[B3LYP-D4/C-PCM with no outer waters] [TeO(C6H4O2)(OH)3]⁻(aq), octahedral, singlet, ligand bound by 2 phenolic O; ligand, in any protonation state: catecholate: shortest bond length from Te to the ligand's phenolic O = 2.046 Å, longest bond length from Te to the ligand's phenolic O = 2.055 Å, bond length from Te to oxo = 1.849 Å, shortest bond length from Te to hydroxide = 1.982 Å, longest bond length from Te to hydroxide = 2.005 Å